DFT results

Crystal & Space group & Functional & Remark & Net moment [μB/atom] \\
\hline
Mn$_{2}$Te$_{2}$Se & P6$_{3}$/mmc & HSE06+D3 & the magnetic order is undecided & 1.60 \\
AlPtBiSe4 & Cm, No. 8 & r2SCAN+rVV10 & - & 0.00 \\
Sr5Sn2Ge & P4/mbm & r2SCAN & - & 0.00 \\
indium oxide fluoride (InOF) & Fddd & r2SCAN & - & 0.00 \\